First-principles data

CsBaSb (P4/nmm, #129); HSE06; ΔHf -0.89 eV atom⁻¹
Sn2Te5 (C2/m, #12); r2SCAN+SOC (remark: doubtful: it includes the strain energy of another functional's geometry); ΔHf -0.09 eV atom⁻¹